First-principles data

With DFT-r2SCAN, we obtain for orthorhombic Ti2VN3 [Immm] an E_f of -1.73 eV atom⁻¹.
Calculations on monoclinic N2O4 with rev-vdW-DF2 yield an E_f of -0.29 eV atom⁻¹.
Calculations on CuPtS2 [Pnnm] with r2SCAN+rVV10 yield an E_f of -0.34 eV atom⁻¹.
With r2SCAN+U, we obtain for monoclinic SrBiCoSbO6 [Pc] an E_f of -1.91 eV atom⁻¹.
With DFT-r2SCAN, we obtain for monoclinic Cu5MoO4 [C2/c] an E_f of -0.81 eV atom⁻¹.
Calculations on monoclinic AlSiNSeF2 [C2] with r2SCAN+rVV10 yield an E_f of -2.23 eV atom⁻¹.
Calculations on hexagonal Mg2Cr2S5 [P-6m2] with r2SCAN+rVV10 yield an E_f of -1.16 eV atom⁻¹.
Calculations on YFeAl [Pnma] with DFT-r2SCAN yield an E_f of -0.20 eV atom⁻¹.
Calculations on orthorhombic FeAsTe [P21212] with DFT-r2SCAN yield an E_f of -0.07 eV atom⁻¹.
With r2SCAN+U+rVV10, we obtain for triclinic BiTiO3 [P1] an E_f of -2.42 eV atom⁻¹.
Calculations on C2/c FeSiO3 clinopyroxene with r2SCAN+U yield an E_f of -2.48 eV atom⁻¹. In the lab, FeSiO3 (phase not stated) shows a formation enthalpy of -276 kcal/mol (298 K).
With DFT-r2SCAN, we obtain for Sn3Si3Bi [P-3m1] an E_f of 0.20 eV atom⁻¹.